* beta-MoTe₂: r2SCAN+rVV10 magnetization M 0.00 Bohr magnetons per atom
* Lu₂PdSi₃ (space group Pmm2, orthorhombic): r2SCAN meta-GGA magnetization M 0.00 Bohr magnetons per atom
* Sr₄Zr₃O₁₀ (space group Pbca, orthorhombic): HSE06 hybrid DFT magnetization M 0.00 Bohr magnetons per atom
* Li₃VS₄ (space group I4̄2m, tetragonal): r2SCAN meta-GGA magnetization M 0.00 Bohr magnetons per atom